First-principles data

first transition state in the aqueous cleavage of the Si-B bond of SiH2(OH)-BH3⁻ (a cluster model of boron-doped silicon) by OH⁻, 3 further explicit waters, etchant at 1 mol/L, direct path with no adduct; at this point: H transfer by B3LYP-D4/C-PCM (remark: continuum solvation is poor at so high a charge) -> Si-B distance (bond to the leaving group) 2.029 Å, magnitude of the imaginary frequency 224 cm-1